First-principles data

When Nb₃Ta₂Ti₃C₄ (space group P3m1) is calculated with PET-OMAD-S (machine-learned potential), the heat of formation is -0.65 eV atom⁻¹. We ran DFT-r2SCAN on a (1 0 0)-oriented BiCdS₂Br surface (space group C2/m) (13.3 Å thick layer) and found that its mean distance to the closest neighbouring atom is 2.598 Å, its slab thickness between the outermost nuclei is 11.33 Å and its closest atom–atom distance is 2.494 Å. When Ta substituting for W (TaW) in ordered W₀.₅Mo₀.₅O₃ (space group P4mm) (1-in-4 replacement) is calculated with DFT (LDA), the lattice constant a is 5.299 Å, the unit-cell edge length c is 3.904 Å, the average of the 6 shortest interatomic distances from the doping site is 1.962 Å and the per-atom volume change ΔV/V0 is 0.888 %. When a (0 0 1)-oriented MoW₂Si₆ surface (space group Immm) (4.8 Å thick layer) is calculated with DFT-PBE, the vacuum work function is 4.99 eV. We ran MACE-MPA-0 (machine-learned potential) on Al₃Pt₂Nb (space group Pmc2₁) (remark: doubtful: it relaxed to a cell whose proportions differ from the given one's by over 8%) and found that its mean atomic volume is 15.5 Å³/atom. We ran DFT-PBEsol on ordered Hg₀.₅Cd₀.₅S₀.₅Te₀.₅ (space group P4̄m2) and found that its calculated E_LUMO − E_HOMO is 0.000 eV. We ran rev-vdW-DF2 on ordered HgS₀.₂₅Se₀.₅Te₀.₂₅ (space group Amm2) and found that its calculated E_LUMO − E_HOMO is 0.000 eV. When a (1 1 1)-oriented Cu surface (space group Fm3̄m) (10.3 Å thick layer) is calculated with PET-MAD-S 1.6 (machine-learned potential), the E_surf is 1.59 J m⁻². Experiment gives Cu (fcc, Fm-3m) a mean surface energy of 1.7 J/m². When Sn₆CuAu₅ (space group R3̄) is calculated with optB88-vdW, the near-Fermi-level density of states (DOS, window half-width ≈ 0.4 eV) is 0.364 states/eV per atom. When ordered Ga₀.₅Al₀.₅N (space group P3m1) is calculated with HSE06@PBE, the calculated bandgap is 4.24 eV. When Zn substituting for Sb in rhombohedral SbI3 (space group R-3) (1 in 8) is calculated with rev-vdW-DF2, the ΔE_sub is 0.47 eV. When ordered TiSe₀.₅S₀.₅ (space group Pmm2) (biaxial ε∥ = +1.2% in (010) ∥ {11-20}_hex of the parent lattice) is calculated with DFT (LDA), the near-Fermi-level density of states (DOS, window half-width ≈ 0.4 eV) is 0.360 states/eV per atom. We ran revTPSS on a freestanding sheet of ordered GeS₀.₂₅Te₀.₆₂₅Se₀.₁₂₅ (remark: doubtful) and found that its IP is 4.09 eV. When a (101̄0)-oriented MnSe surface (space group P6₃/mmc) (9.8 Å thick layer) is calculated with DFT (LDA) (remark: not the ground state; doubtful: it includes the strain energy of another functional's geometry), the E_surf is 0.83 J m⁻². When a (112̄0)-oriented ZrSrO₂ surface (space group R3m) (5.5 Å thick layer) is calculated with DFT (LDA), the IP is 2.16 eV. When MoNbN₂ (space group Imm2) is calculated with SevenNet-l3i5 (machine-learned potential), the G_VRH is 122.8 GPa, the E_Hill is 322.2 GPa and the Poisson's ratio νH in the Hill approximation is 0.312.